Simulation summary

compound	symmetry	case	functional	result
TlBiNiMnO6	Pc, #7	double counting: following, bands: r2scan, kelvin: 600, wavelength: 633	r2SCAN+DMFT at 600 K with no U on the anions	DMFT-calculated reflectivity R at λ = 633 nm 29 %; DMFT-calculated linear absorption coefficient for 633 nm light 11.6 per μm; E(α = 5 μm⁻¹) in DMFT (insulator) 1.5 eV; solar-weighted absorptance of the 200-nm-thick insulator film from dynamical mean-field theory 64 %
YTiO3	P2_1, #4	double counting: following, bands: r2scan, kelvin: 600, wavelength: 633	r2SCAN+DMFT at 600 K with no U on the anions	DMFT-calculated reflectivity R at λ = 633 nm 41 %; DMFT-calculated linear absorption coefficient for 633 nm light 32.6 per μm; E(α = 5 μm⁻¹) in DMFT (insulator) 0.8 eV; solar-weighted absorptance of the 200-nm-thick insulator film from dynamical mean-field theory 88 %
TaVO4	I41md	double counting: following, bands: r2scan, kelvin: 600, wavelength: 633	r2SCAN+DMFT at 600 K with no U on the anions	DMFT-calculated reflectivity R at λ = 633 nm 19 %; DMFT-calculated linear absorption coefficient for 633 nm light 4.9 per μm; E(α = 5 μm⁻¹) in DMFT (insulator) 1.2 eV; DMFT solar absorptance of a 200 nm film 47 %
NbMoO4	P-42_1m, #113	double counting: following, bands: r2scan, kelvin: 600, wavelength: 633	r2SCAN+DMFT at 600 K with no U on the anions	DMFT-calculated reflectivity R at λ = 633 nm 28 %; DMFT-calculated linear absorption coefficient for 633 nm light 24.8 per μm; E(α = 5 μm⁻¹) in DMFT (insulator) 1.0 eV; solar-weighted absorptance of the 200-nm-thick insulator film from dynamical mean-field theory 82 %
Pb2TiVO6	P4mm, #99	double counting: following, bands: r2scan, kelvin: 600, wavelength: 633	r2SCAN+DMFT at 600 K with no U on the anions	DMFT-calculated reflectivity R at λ = 633 nm 19 %; DMFT-calculated linear absorption coefficient for 633 nm light 3.5 per μm; E(α = 5 μm⁻¹) in DMFT (insulator) 3.4 eV; solar-weighted absorptance of the 200-nm-thick insulator film from dynamical mean-field theory 30 %
nickelic oxide	R-3, #148	double counting: following, bands: r2scan, kelvin: 600, wavelength: 633	r2SCAN+DMFT at 600 K with no U on the anions	DMFT-calculated reflectivity R at λ = 633 nm 38 %; DMFT-calculated linear absorption coefficient for 633 nm light 36.2 per μm; E(α = 5 μm⁻¹) in DMFT (insulator) 0.6 eV; DMFT solar absorptance of a 200 nm film 97 %
Y2GaRuO6	P2_1/c, #14	double counting: following, bands: r2scan, kelvin: 600, wavelength: 633	r2SCAN+DMFT at 600 K with a U on the anions	DMFT-calculated reflectivity R at λ = 633 nm 11 %; DMFT-calculated linear absorption coefficient for 633 nm light 0.5 per μm; E(α = 5 μm⁻¹) in DMFT (insulator) 3.9 eV; solar-weighted absorptance of the 200-nm-thick insulator film from dynamical mean-field theory 6 %
VWO4	I4_1md, #109	double counting: following, bands: r2scan, kelvin: 600, wavelength: 633	r2SCAN+DMFT at 600 K with no U on the anions	DMFT-calculated reflectivity R at λ = 633 nm 22 %; DMFT-calculated linear absorption coefficient for 633 nm light 18.4 per μm; E(α = 5 μm⁻¹) in DMFT (insulator) 1.1 eV; solar-weighted absorptance of the 200-nm-thick insulator film from dynamical mean-field theory 79 %